Simulation summary

With HSE, we obtain for Pd2Si (P-62m) (-1.5% uniaxial strain along [11-20]) a calculated energy band gap of 0.00 eV. As measured, unstrained Pd2Si (P-62m) has a band gap of 0 eV (a metal, no gap).
Calculations on orthorhombic Fe5Co6In (Immm, orthorhombic) with GGA-PBEsol yield a total magnetic moment per atom of 1.94 μB per atom.
With HSE, we obtain for hexagonal V6NiBi2 (P-62m, hexagonal) a V/N of 15.7 Å³ per atom.
With r²SCAN, we obtain for hexagonal Sc6NiPt3Cu6 (P-6, hexagonal) (under an applied pressure of 1.5 GPa) an a-axis length of 6.573 Å, a unit-cell edge length c of 7.076 Å, a density ρ of 8.121 g/cm3, a ⟨d_NN⟩ of 2.602 Å, a minimum first-shell distance around Cu of 2.493 Å and a longest center-to-vertex distance in the Cu coordination polyhedron of 3.157 Å.
With v2-sregTM, we obtain for monoclinic GaAl3BN5 (Cm, monoclinic) (remark: doubtful) a m_h* (harmonic average over directions) of 0.670 mₑ.
With PET-OMAD-S (machine-learned potential), we obtain for tetragonal Lu3Rh2Pt (P4/mmm, tetragonal) a Hill-averaged shear modulus G_H of 31.94 GPa, a VRH-averaged elastic modulus E of 88.39 GPa, a stiffness matrix element C11 of 151.4 GPa, a stiffness matrix element C12 of 116.3 GPa, a stiffness matrix element C13 of 112.5 GPa and a stiffness matrix element C33 of 156.8 GPa.
Calculations on cubic TaIrGe (P-43m, cubic) with GGA-PBEsol yield a formation enthalpy of -0.30 eV per atom.
Calculations on Ta4Ru2NiAl9 (P4mm) (-4.5% biaxial strain in the (001) plane, other dimensions held) with MGGAC yield an electronic DOS in a window of about ±0.4 eV centered on the Fermi energy of 0.548 states/eV per atom.